Calculated properties

Within DFT (r2SCAN), an ordered RuGe0.25Si0.75(110) slab (space group P4/mmm, #123) (8.3 Å thick) is found to have an electronic density of states near the Fermi level (within about 0.2 eV) of 0.383 states/eV per atom.
Nb substituting for Ta in Ta6GaSb (space group Pm-3) (1 in 24) was studied in DFT (PBEsol), where its electronic density of states near the Fermi level (within about 0.4 eV) equals 0.975 states/eV per atom.
Within BEEF-vdW, the (100) surface of BaZn2Sb2 (space group P4/nmm) (5.0 Å film) (remark: doubtful: it includes the strain energy of another functional's geometry) is found to have a surface energy of 0.40 J m-2.
Be substituting for Li in LiO8 (space group P-1) (1 in 4) was studied in rVV10 (remark: doubtful: a missing or small moment may come from starting with too little spin, or none), where its average distance from the dopant site to its 6 nearest neighbors equals 1.985 Å and its atomic volume change ΔΩ/Ω0 equals 0.764 %.